At the DFT-r2SCAN level, Zr2CuGa3 in Cm shows a mass per unit volume of 7.49 g/cm³, an energy above the convex hull of competing phases of -7 meV atom⁻¹, a cohesive energy of 4.56 eV/atom and a density of states at the Fermi level of 0.33 per eV per atom.
According to DFT-r2SCAN, hexagonal WC in P-6m2 (no spin) has a mass per unit volume of 15.61 g/cm³, a cohesive energy of 7.97 eV/atom and a density of states at the Fermi level of 0.136 per eV per atom. As measured, WC (P-6m2) has a density of 15.6 g/cm³ (ceramic, hot-pressed) and a cohesive energy of 376 kcal/mol.
At the r²SCAN+rVV10 level, W17SnSe36 in P-6m2, no. 187 shows a mass per unit volume of 8.91 g/cm³, an energy above the convex hull of competing phases of 64 meV atom⁻¹ and a cohesive energy of 5.05 eV/atom.
According to DFT-r2SCAN, Ga2CuGd in Cmcm, no. 63 has a mass per unit volume of 8.37 g/cm³, an energy above the convex hull of competing phases of 46 meV atom⁻¹, a cohesive energy of 3.92 eV/atom and a density of states at the Fermi level of 0.27 per eV per atom.